Computed values

Fe3Ni3Si2 in Pmmm, +2% biaxial strain in the (100) plane, other dimensions held; DFT-PBEsol; net magnetization 0.82 μ_B/atom
CdI2-type PtSe$_2$; LDA+SOC; average DOS within approximately ±0.2 eV of the Fermi level 0.259 states/eV per atom
SrNaIn2 in Fm-3m, -2.4% uniaxial strain along [110]; DFT-r2SCAN; average DOS within approximately ±0.2 eV of the Fermi level 0.443 states/eV per atom; mean Fermi speed 8.686 10⁵ m/s; energy relative to the unstrained structure 1.913 meV/atom; uniaxial stress (tension positive) -0.718 GPa
Mn$_2$GeMoO$_7$ in Cm, -1% (001) biaxial strain; PBE+U; net magnetization 0.91 μ_B/atom